Calculated properties

GaF3(01-12), fivefold site, reaction Ga* + 3 F* + NMe3(g) → Ga vacancy + GaF3(NMe3)(g) at a top Ga atom (originally bonded to 5 F), 2.01 nm² surface cell | HSE06-D3(BJ)//r²SCAN+rVV10 (remark: not checked against measurements) | overall reaction energy per atom removed 2.35 eV
α-AlF3(01-12) at its sixfold site, reaction Al* + 3 F* + iPrOH(g) → Al vacancy + AlF2(OiPr)(g) + HF(g) at a top Al atom (originally bonded to 6 F), 1.92 nm² cell | RPBE//r²SCAN+rVV10 (remark: r2SCAN+rVV10 missed its lab check on which materials etch) | overall reaction energy per atom removed 3.85 eV